Computed values

Calculations on S for Si in plane 1 (site 1, with 4 Si as neighbours) at a contact of amorphous Ti0.33Si0.67 on Si, sample 4 with PET-MAD (a learned potential, unrelaxed) yield a ΔE_seg (bulk reference) of -0.949 eV.
Calculations on the Se_Si defect at film site 9 of Si/a-Ti0.50Si0.50 interface sample 10 (coordination environment: 5 Ti, 1 Si) with PET-MAD (a learned potential, unrelaxed) yield a ΔE_seg (bulk reference) of -1.59 eV.
Calculations on In-doped a-Ti0.62(Si,Ge)0.38/Si0.5Ge0.5 contact sample 1 (dopant on Si site 1, plane 3, coordination: 2 Ge + 2 Si) with HSE06 with spin–orbit coupling yield a ΔE_seg (bulk reference) of -0.439 eV and a shift in the Schottky barrier for electrons of 0.339 eV.
With PET-MAD (a learned potential, unrelaxed), we obtain for the Ga-doped a-Ti0.50Si0.50/Si contact (wide sample 3, dopant on Si site 6 in the film, next to 7 Ti + 2 Si) a ΔE_seg (bulk reference) of -0.104 eV.
Calculations on Se for Ge in plane 1 (site 3, with 3 Ti, 2 Ge and 1 Si as neighbours) at a contact of amorphous Ti0.50(Si,Ge)0.50 on Si0.5Ge0.5, sample 2 with PET-MAD (a learned potential, unrelaxed) yield a ΔE_seg (bulk reference) of -1.29 eV.
Calculations on the Si-site B impurity in the amorphous overlayer of Ti0.50(Si,Ge)0.50/Si0.5Ge0.5 contact sample #1 (site #2, neighbors Ti ×2, Ge ×3, Si ×2) with r2SCAN (VASP, relaxed) yield a ΔE_seg (bulk reference) of -0.468 eV, a shift in the Schottky barrier for electrons of 0.153 eV and an extra volume due to the impurity atom of -7.37 Å³.
With PET-MAD (a learned potential, unrelaxed), we obtain for the In-doped a-Ti0.50Si0.50/Si contact (wide sample 10, dopant on Si site 10 in the film, next to 4 Ti + 3 Si) a ΔE_seg (bulk reference) of -1.05 eV.
Calculations on C for Si in plane 2 (site 3, with 1 Ti and 4 Si as neighbours) at a contact of amorphous Ti0.62Si0.38 on Si, sample 1 with HSE06 with spin–orbit coupling yield a ΔE_seg (bulk reference) of 0.377 eV and a shift in the Schottky barrier for electrons of 0.125 eV.
With PET-MAD (a learned potential, unrelaxed), we obtain for S_Ge at the a-Ti0.50(Si,Ge)0.50/Si0.5Ge0.5 contact (plane 4, site 5, 1 Ge + 3 Si neighbours, wide sample 3) a ΔE_seg (bulk reference) of -0.465 eV.
With HSE06 with spin–orbit coupling, we obtain for the phosphorus interstitial at site 1 (1 Ti, 2 Ge and 4 Si neighbours) in an amorphous Ti0.50(Si,Ge)0.50 contact layer on Si0.5Ge0.5 (sample 14) a ΔE_seg (bulk reference) of 0.8 eV and a shift in the Schottky barrier for electrons of 0.0143 eV.
With PET-MAD (a learned potential, unrelaxed), we obtain for Sn_i in the a-Ti0.50Si0.50 layer of a contact to Si (site 1, coordination 4 Ti + 5 Si, sample 23) a ΔE_seg (bulk reference) of 0.642 eV.
With PET-MAD (a learned potential, unrelaxed), we obtain for Sb for Si in plane 1 (site 2, with 2 Ti, 2 Ge and 2 Si as neighbours) at a contact of amorphous Ti0.33(Si,Ge)0.67 on Si0.5Ge0.5, sample 4 a ΔE_seg (bulk reference) of -0.224 eV.
With r2SCAN (our DFT code, on VASP's structure), we obtain for B_Si at the a-Ti0.50Si0.50/Si contact (sample 16, plane 2, site 2, neighbours: 1 Ti, 3 Si) a ΔE_seg (bulk reference) of -0.407 eV and a shift in the Schottky barrier for electrons of 0.0953 eV.
With HSE06 (VASP, unrelaxed), we obtain for sample 2 of the contact of amorphous Ti0.50Ge0.50 on germanium with Ge replaced by As at plane 3, site 1 (4 Ge neighbours) a ΔE_seg (bulk reference) of -0.513 eV and a shift in the Schottky barrier for electrons of -0.612 eV.
With PET-MAD (a learned potential, unrelaxed), we obtain for sample 2 of the contact of amorphous Ni0.50Si0.50 on silicon with Si replaced by B at plane 2, site 1 (4 Si neighbours) a ΔE_seg (bulk reference) of -0.0862 eV.
With r2SCAN (VASP, relaxed), we obtain for Al_Ge at the a-Ti0.33(Si,Ge)0.67/Si0.5Ge0.5 interface (layer 1, site 3, neighbors: 2 Ti + 1 Ge + 2 Si, sample 3) a ΔE_seg (bulk reference) of -0.61 eV, a shift in the Schottky barrier for electrons of 0.244 eV and an extra volume due to the impurity atom of 0.0228 Å³.
With PET-MAD (a learned potential, unrelaxed), we obtain for Ga for Ge in the film (site 9, with 8 Ti and 1 Si as neighbours) at a contact of amorphous Ti0.62(Si,Ge)0.38 on Si0.5Ge0.5, sample 2 a ΔE_seg (bulk reference) of 0.47 eV.
Calculations on sample 14 of the contact of amorphous Ti0.50Si0.50 on silicon with Si replaced by As at plane 4, site 4 (4 Si neighbours) with HSE06 with spin–orbit coupling yield a ΔE_seg (bulk reference) of -0.426 eV and a shift in the Schottky barrier for electrons of -0.510 eV.
Calculations on the Si-site As impurity in the amorphous overlayer of Ti0.33(Si,Ge)0.67/Si0.5Ge0.5 contact sample #4 (site #7, neighbors Ti ×4, Ge ×2, Si ×2) with r2SCAN (VASP, relaxed) yield a ΔE_seg (bulk reference) of -0.979 eV, a shift in the Schottky barrier for electrons of -0.0226 eV and an extra volume due to the impurity atom of 2.83 Å³.
Calculations on sample 14 of the contact of amorphous Ti0.50Si0.50 on silicon with Si replaced by Sb at plane 3, site 4 (4 Si neighbours) with r2SCAN (VASP, relaxed) yield a ΔE_seg (bulk reference) of -0.727 eV, a shift in the Schottky barrier for electrons of -0.0907 eV and an extra volume due to the impurity atom of 10.0 Å³.
With r2SCAN (VASP, relaxed), we obtain for P for Si in plane 3 (site 1, with 4 Si as neighbours) at a contact of amorphous Ni0.50Si0.50 on Si, sample 3 a ΔE_seg (bulk reference) of -0.801 eV, a shift in the Schottky barrier for electrons of -0.821 eV and an extra volume due to the impurity atom of -1.29 Å³.
Calculations on Sb for Si in plane 3 (site 1, with 4 Si as neighbours) at a contact of amorphous Ni0.50Si0.50 on Si, sample 3 with HSE06 with spin–orbit coupling (our DFT code) yield a ΔE_seg (bulk reference) of -0.761 eV and a shift in the Schottky barrier for electrons of -0.930 eV.
Calculations on Sn_Ge at the a-Ti0.50(Si,Ge)0.50/Si0.5Ge0.5 interface (layer 1, site 4, neighbors: 3 Ti + 2 Ge + 1 Si, sample 9) with r2SCAN (our DFT code, on VASP's structure, spin orbit: False) yield a ΔE_seg (bulk reference) of -0.106 eV and a shift in the Schottky barrier for electrons of 0.100 eV.
With r2SCAN (VASP, unrelaxed), we obtain for sample 1 of the contact of amorphous Ti0.50Ge0.50 on germanium with Ge replaced by Sn at plane 2, site 2 (4 Ge neighbours) a ΔE_seg (bulk reference) of -0.158 eV and a shift in the Schottky barrier for electrons of 0.000585 eV.